compound & symmetry & system & method & d_NN(Ge) at the dislocation core [Å] & Löwdin charge on Ge at the dislocation core [e] & distance from the dislocation core center to the most stable site [Å] & excess Voronoi volume of its most stable site in the clean dislocation core [%] \\
\hline
Ta & Im-3m & Ge_Ta at the 1/2⟨111⟩ screw dislocation, Burgers vector 1/2⟨111⟩, line along ⟨111⟩, one defect per 8.5 Å of line & GGA-PBEsol & 2.73 & -0.44 & 3.1 & 0.6 \\